Calculated properties

We ran r²SCAN+rVV10 on a single C adatom on Ag(100) (remark: this method missed its lab check on barriers; the saddle lies beneath the surface) and found that its lowest hopping diffusion barrier is 0.924 eV.
We ran RPBE on an isolated Mg adatom on Mo(211) (remark: the same calculation in r2SCAN+rVV10 missed its lab check on barriers) and found that its lowest hopping diffusion barrier is 0.210 eV and its surface migration energy by the hopping mechanism, second easiest direction is 1.031 eV.
We ran DFT-PBEsol on an isolated Os adatom on Pt(100) (remark: the same calculation in r2SCAN+rVV10 missed its lab check on barriers; the adatom is metastable, as it's lower once it enters or rearranges the surface) and found that its lowest hopping diffusion barrier is 1.689 eV and its exchange diffusion barrier with a surface atom is 0.068 eV.
When an isolated Pd adatom on Ir(111) is calculated with DFT-PBEsol (remark: the same calculation in r2SCAN+rVV10 missed its lab check on barriers), the lowest hopping diffusion barrier is 0.190 eV.
When an adsorbed Co monomer on a pseudomorphic Ni double layer on Cu(100) is calculated with DFT-PBEsol (remark: not checked against measurements; the added element's arrangement is assumed), the lowest hopping diffusion barrier is 0.868 eV and the exchange diffusion barrier with a surface atom is 0.685 eV.
When an isolated Al adatom on Ta(110) under 1.5% biaxial compressive strain is calculated with r²SCAN+rVV10 (remark: not checked against measurements), the lowest hopping diffusion barrier is 0.310 eV.